Simulation summary

Compound; Space group; System; Functional; Remark; Density of states within about 0.4 eV of the Fermi energy [states/eV per atom]
rhombohedral SnGe₃; R3̄m, #166; neutral Sn_Ge (site 3 of 3), 32 atoms/cell; AM05; -; 0.070
tetragonal Nb₅Fe₄Si₄; I4/m, #87; -; LDA; -; 0.700
tetragonal Y₃AuZn₂; P4/mmm, #123; neutral V_Zn, 24 atoms/cell; r²SCAN; -; 0.711
β-Mn-type Mo₃Al₂C; -; Sn_Al, sublattice concentration 1/16; AM05; doubtful: the cells may differ in a second way, such as a distortion that only some of them made, so their differences needn't come from the stated change; 0.659